Simulation summary

- rhombohedral LiSbTiSnO6 (space group R3): MACE-MPA-0 (machine-learned potential) (remark: doubtful: the cell and its end members may not have kept one structure) energy of mixing from LiSbSn2O6 and LiSbTi2O6 in the R3 structure 25.65 meV/atom